Ni3In2Bi in P6/mmm / PBEsol / wavenumber of the lowest-lying optical phonon at the Brillouin zone centre (negative if imaginary) 33.51 cm⁻¹
CoPdGe$_{4}$ in #166, ε$_{biax}$ = -3% in the (0001) plane / MGGAC / DOS within ~0.2 eV of E$_{F}$ 0.273 states/eV per atom
Cu$_{2}$ZrCl$_{6}$ in #148 / PET-OMat-S+D3(BJ) (machine-learned potential) / isotropic shear modulus μ (Hill approximation) 9.68 GPa / E$_{VRH}$ 25.27 GPa / elastic stiffness coefficient c$_{11}$ 42.89 GPa / elastic stiffness coefficient c$_{12}$ 21.56 GPa / elastic stiffness coefficient c$_{13}$ 9.06 GPa / elastic stiffness coefficient c$_{33}$ 34.60 GPa
Ti3NbPd2 in P4/mmm / HSE06 / volume per atom 16.1 A^3/atom
Sr2Rh3Al in R-3m / PBEsol / volume per atom 18.7 A^3/atom
Ta$_{3}$CrMo$_{2}$ in #123 / PET-OMat-S (machine-learned potential) / elastic stiffness coefficient c$_{44}$ 42.46 GPa / ν (Hill average) 0.378 / speed of sound (longitudinal, polycrystalline) 4.692 km s⁻¹ / aggregate shear-wave velocity V$_{S}$ 2.081 km s⁻¹ / Debye temperature (elastic) 276.2 K
AlB5N6 in P3m1, at 10 GPa / PBEsol / volume per atom 6.4 A^3/atom
Ni$_{5}$SiP in #123 / PBEsol / enthalpy of formation -0.56 eV per atom
Sr$_{2}$Ag in #139 / r2SCAN (remark: doubtful) / DOS within ~0.2 eV of E$_{F}$ 0.893 states/eV per atom
ordered In$_{0.5}$Ga$_{0.5}$N in #156, at p = 3 GPa / r2SCAN / lattice constant a 3.343 Å / cell parameter along the c axis 5.482 Å / density 6.652 g/cc / average nearest-neighbor distance 1.986 Å / minimum first-shell coordination distance d$_{min}$ of In 2.096 Å / largest In–ligand distance in the first coordination shell 2.164 Å
Hf4CN3 in Cmmm / r2SCAN / volume per atom 11.8 A^3/atom
InBiS$_{2}$ in #12, at p = 2 GPa / HSE06 / volume per atom 24.9 A^3/atom